First-principles data

| formula | symmetry | case | theory | remark | result |
|---|---|---|---|---|---|
| theta-Al₂O₃ | No. 12 | interstitial Ni (Niᵢ) diffusion, path: the lowest for long-range travel along one line, charge +2 | HSE06 hybrid DFT | a rival form or path lies close; not checked against measurements | ΔVm (> 0 if the migration barrier rises under compression) 1.0 Å3 |
| GaAs | - | interstitial Sb (Sbᵢ) diffusion, path: the lowest for long-range travel, charge +1 | HSE06 hybrid DFT | a rival form or path lies close; the same calculation in r2SCAN missed its lab check | ΔVm (> 0 if the migration barrier rises under compression) -3.4 Å3; dE_m/dε for in-plane biaxial strain, (001) plane (ε > 0 in tension, min. over orientations) 15 meV/%; dE_m/dε for in-plane biaxial strain, (001) plane (ε > 0 in tension, max. over orientations) 23 meV/%; lower limit over orientations of the slope of hopping barrier versus tensile strain, uniaxial loading along [110] -44 meV/%; (∂Em/∂ε)_max over orientations, uniaxial stress along [110], tension positive 67 meV/% |
| GaP | - | interstitial Au (Auᵢ) diffusion, path: the lowest for long-range travel, charge +1 | DFT (PBEsol) | a rival form or path lies close; not checked against measurements | ΔVm (> 0 if the migration barrier rises under compression) -1.2 Å3; dE_m/dε for in-plane biaxial strain, (001) plane (ε > 0 in tension, min. over orientations) -4 meV/%; dE_m/dε for in-plane biaxial strain, (001) plane (ε > 0 in tension, max. over orientations) 12 meV/%; lower limit over orientations of the slope of hopping barrier versus tensile strain, uniaxial loading along [110] -50 meV/%; (∂Em/∂ε)_max over orientations, uniaxial stress along [110], tension positive 47 meV/% |